First-principles data

ordered Cd₀.₂₅Hg₀.₅Zn₀.₂₅Te (R3m, rhombohedral) / HSE06 / computed smallest direct gap 0.684 eV